DFT results

When amorphous hafnium zirconium tantalum oxide (Zr/(Hf+Zr+Ta) = 0.39, Ta/(Hf+Zr+Ta) = 0.21) is calculated with r2SCAN+rVV10 (remark: a learned potential made the glass), the density (d) is 7.661 g/cm^3, the tensile modulus is 132 GPa, the avg. CN of cations is 6.37, the average bond length is 2.093 Å and the formation energy E_f is -3.54 eV/atom. When amorphous SiAlON (30.2 at.% Si, 11.2 at.% Al, 21.7 at.% O and 36.9 at.% N) is calculated with r2SCAN+rVV10 (remark: a learned potential made the glass), the density (d) is 2.982 g/cm^3, the tensile modulus is 202 GPa, the avg. CN of cations is 4.10, the average bond length is 1.754 Å and the formation energy E_f is -1.77 eV/atom. When amorphous SiBAlON (25.9 at.% Si, 8.9 at.% B, 2.2 at.% Al, 52.3 at.% O and 10.7 at.% N) is calculated with r2SCAN+rVV10 (remark: a learned potential made the glass), the density (d) is 2.323 g/cm^3, the tensile modulus is 82.5 GPa, the avg. CN of cations is 3.74, the average bond length is 1.606 Å and the formation energy E_f is -2.51 eV/atom. When amorphous S-Sb-Ge (19 at.% Sb and 5 at.% Ge, balance S) is calculated with r2SCAN+rVV10 (remark: a learned potential made the glass), the density (d) is 3.162 g/cm^3, the tensile modulus is 15.9 GPa, the average bond length is 2.323 Å and the formation energy E_f is -0.0847 eV/atom. When amorphous tin silicon tungsten oxide (Si/(Sn+Si+W) = 0.17, W/(Sn+Si+W) = 0.11) is calculated with r2SCAN+rVV10 (remark: a learned potential made the glass), the density (d) is 5.895 g/cm^3, the tensile modulus is 103 GPa, the avg. CN of cations is 5.48, the average bond length is 1.991 Å and the formation energy E_f is -1.97 eV/atom. We ran r2SCAN+rVV10 on amorphous titanium zirconium hafnium tantalum oxide (Zr/(Ti+Zr+Hf+Ta) = 0.3, Hf/(Ti+Zr+Hf+Ta) = 0.27, Ta/(Ti+Zr+Hf+Ta) = 0.06) (remark: a learned potential made the glass) and found that its density (d) is 6.286 g/cm^3, its tensile modulus is 134 GPa, its avg. CN of cations is 6.18, its average bond length is 2.056 Å and its formation energy E_f is -3.50 eV/atom. When Co-P-Ta glass (19 at.% P and 8 at.% Ta, balance Co) is calculated with DFT (r2SCAN) (remark: a learned potential made the glass), the density (d) is 9.256 g/cm^3, the mean coordination number (MCN) is 12.0, the average bond length is 2.513 Å and the formation energy E_f is -0.147 eV/atom. We ran r2SCAN+rVV10 on amorphous tantalum barium silicon zirconium oxide (Ba/(Ta+Ba+Si+Zr) = 0.25, Si/(Ta+Ba+Si+Zr) = 0.24, Zr/(Ta+Ba+Si+Zr) = 0.15) (remark: a learned potential made the glass) and found that its density (d) is 5.715 g/cm^3, its tensile modulus is 71.2 GPa, its avg. CN of cations is 5.93, its average bond length is 2.231 Å and its formation energy E_f is -3.22 eV/atom. When amorphous Ta67Ba33 oxide is calculated with r2SCAN+rVV10 (remark: a learned potential made the glass), the density (d) is 6.883 g/cm^3, the tensile modulus is 62.0 GPa, the avg. CN of cations is 6.31, the average bond length is 2.306 Å and the formation energy E_f is -3.18 eV/atom. We ran DFT (r2SCAN) on amorphous Zr-Ti-N (18 at.% Ti and 10 at.% N, balance Zr) (remark: a learned potential made the glass) and found that its density (d) is 6.149 g/cm^3 and its formation energy E_f is -0.250 eV/atom. When amorphous Al68Si20Sc12 oxide is calculated with a learned potential, the mass per unit volume is 2.877 g/cm^3, the number density (ρN) is 81.97 atoms/nm³ and the cation coordination number (average) is 4.507. When amorphous HfZrAlON (22.3 at.% Hf, 11.6 at.% Zr, 4.6 at.% Al, 35 at.% O and 26.4 at.% N) is calculated with r2SCAN+rVV10 (remark: a learned potential made the glass), the density (d) is 8.118 g/cm^3, the tensile modulus is 157 GPa, the avg. CN of cations is 5.90, the average bond length is 2.118 Å and the formation energy E_f is -2.76 eV/atom. We ran a learned potential on amorphous SiAlON (31.5 at.% Si, 6.9 at.% Al, 38.2 at.% O and 23.4 at.% N) and found that its mass per unit volume is 2.673 g/cm^3, its number density (ρN) is 80.11 atoms/nm³ and its cation coordination number (average) is 4.023. When amorphous indium magnesium oxide (Mg/(In+Mg) = 0.3) is calculated with r2SCAN+rVV10 (remark: a learned potential made the glass), the density (d) is 6.073 g/cm^3, the tensile modulus is 110 GPa, the avg. CN of cations is 5.37, the average bond length is 2.126 Å and the formation energy E_f is -2.06 eV/atom. We ran r2SCAN+rVV10 on amorphous Ge15Se66Te19 (remark: a learned potential made the glass) and found that its density (d) is 4.533 g/cm^3, its tensile modulus is 14.7 GPa, its mean coordination number (MCN) is 2.34, its average bond length is 2.451 Å and its formation energy E_f is -0.0413 eV/atom. When Ni-Ti-Mo glass (27 at.% Ti and 19 at.% Mo, balance Ni) is calculated with DFT (r2SCAN) (remark: a learned potential made the glass), the density (d) is 7.973 g/cm^3, the mean coordination number (MCN) is 12.3, the average bond length is 2.658 Å and the formation energy E_f is -0.139 eV/atom.